DFT results

Task: estimate the revTPSS result for Ta5Al6 (space group Cmmm) (remark: doubtful: it includes the strain energy of another functional's geometry).
Answer: energy of formation -0.2 eV per atom

Q: What does PBEsol0 give for Na7PbLi8S8 (space group C2/m) (close pair) (remark: doubtful)?
A: The theoretical widest gap near the Fermi level is 2.148 eV.

Task: estimate the r2SCAN meta-GGA result for Co2Ni3Al3 (space group Amm2).
Answer: density of states within about 0.4 eV of the Fermi level 0.484 states/eV per atom, spin polarisation near the Fermi level -15.31 % and largest spin moment on one atom 1.659 μB

Q: What does HLE17 give for the Mn_Ta defect in B-Ta2O5 (space group C2/c) (site fraction 1/8)?
A: The net spin moment of the cell is 1.995 μB and the largest spin moment on one atom is 2.612 μB.

Task: estimate the MACE-MPA-0 (machine-learned potential) result for the (100) face of SrVCoP2 (space group I-4m2) (slab thickness = 5.7 Å).
Answer: surface energy 1.5 J/m²

Task: estimate the HSE06 hybrid DFT result for Se substituting for O in α-cristobalite GeO2 (space group P41212) (1 in 16).
Answer: substitution energy 2.7 eV

Task: estimate the RS-DDH result for Se substituting for S (site 3 of 3) in Cd3S2Te (space group Fdd2) (1 in 8).
Answer: theoretical widest gap near the Fermi level 1.754 eV and theoretical gap between filled and empty levels 1.754 eV

Task: estimate the r2SCAN meta-GGA result for the (001) face of wolframite-type InVO4 (space group P2/c) (slab thickness = 9.8 Å).
Answer: electron affinity 5.0 eV

Q: What does r2SCAN+rVV10 give for the Ge_Bi defect (8-fold site) in MgLa3Bi5 (space group P6_3/mcm) (site fraction 1/20)?
A: The density of states within about 0.4 eV of the Fermi level is 0.567 states/eV per atom.

Q: What does HSE06 hybrid DFT give for the (101) surface of HfTa4Si3 (space group I4/mcm) (9.0 Å film) (remark: doubtful: it includes the strain energy of another functional's geometry)?
A: The surface energy is 2.0 J/m².

Q: What does HSE06 hybrid DFT give for the (100) face of orthorhombic perovskite NaFeF3 (slab thickness = 11.3 Å)?
A: The electron affinity is 2.1 eV.

Task: estimate the r2SCAN meta-GGA result for the (110) face of ScMoO4F (space group C2/m) (slab thickness = 10.5 Å).
Answer: electron affinity 5.0 eV